How well do first-principles methods describe TbNi9In2 (P4/mbm)?

Lattice constant c. Calculations give 4.836 Å with GGA-PBE. In the lab it is 4.821 Å (YNi9In2 type).

Lattice constant a. Calculations give 8.222 Å with GGA-PBE. Experiment gives 8.212 Å (YNi9In2 type).